Simulation summary

At the PET-OMat-S (machine-learned potential) level, a neutral silicon monovacancy (site 2 of 4) in ordered Ge₀.₃₇₅Si₀.₆₂₅ [Amm2, #38] (32-atom supercell, Ge-rich conditions) shows a defect formation enthalpy ΔHf of 2.9 eV. According to r²SCAN, a neutral niobium monovacancy in hafnium niobium carbide Hf₃NbC₄ [R3̄m, #166] (32-atom supercell, referenced to the pure elements) has a defect formation enthalpy ΔHf of 7.5 eV. According to PBE, neutral interstitial fluorine in HfSiC₂ [R3m, #160] (28-atom supercell, referenced to the pure elements) (remark: doubtful: it includes the strain energy of another functional's geometry) has a defect formation enthalpy ΔHf of -1.1 eV. According to PET-OMat-S+D3(BJ) (machine-learned potential), neutral antisite antimony on the indium sublattice in ordered In₀.₅Ga₀.₅As₀.₅Sb₀.₅ [Pmm2, #25] (32-atom supercell, referenced to the pure elements) has a defect formation enthalpy ΔHf of 1.4 eV. According to PET-OMat-S (machine-learned potential), a neutral molybdenum monovacancy in molybdenum gallium arsenide MoGaAs [Fmm2, #42] (in-plane strain: +0.8% biaxial, plane: (110), cell size: 27 atoms, μi = μi(pure element)) has a defect formation enthalpy ΔHf of 1.8 eV. According to LDA, a neutral In vacancy (next to 4 As) in InAlAsSb [P3m1] (36-atom cell, from the pure elements) (remark: doubtful: it includes the strain energy of another functional's geometry) has a defect formation enthalpy ΔHf of 3.3 eV. At the PET-MAD-S 1.6 (machine-learned potential) level, a neutral native titanium interstitial in delta′-dititanium nitride (30-atom supercell, Ti-rich conditions) shows a defect formation enthalpy ΔHf of 4.5 eV. According to MACE-MPA-0+D3(BJ) (machine-learned potential), neutral antisite lithium on the copper sublattice in dilithium cuprate [Immm, #71] (25-atom supercell, referenced to the pure elements) has a defect formation enthalpy ΔHf of -2.2 eV. According to SevenNet-0+D3(BJ) (machine-learned potential), a neutral sulfur monovacancy (site 1 of 2) in potassium rubidium sulfide K₅RbS₆ [Amm2, #38] (36-atom supercell, referenced to the pure elements) has a defect formation enthalpy ΔHf of 0.9 eV. According to PBE, a neutral zinc monovacancy in ordered Mg₀.₅Cd₀.₂₅Zn₀.₂₅O [P4mm, #99] (32-atom supercell, referenced to the pure elements) has a defect formation enthalpy ΔHf of 3.4 eV. According to PBE, a neutral tellurium monovacancy (site 2 of 5) in ordered Hg₀.₈Zn₀.₂Te [Cm, #8] (30-atom supercell, referenced to the pure elements) (remark: doubtful) has a defect formation enthalpy ΔHf of 1.4 eV. At the WC level, a neutral oxygen monovacancy (site 3 of 4) in ordered Si₀.₂₅Ge₀.₇₅O₂ [C2, #5] (24-atom supercell, referenced to the pure elements) (remark: doubtful: it includes the strain energy of another functional's geometry) shows a defect formation enthalpy ΔHf of 2.9 eV.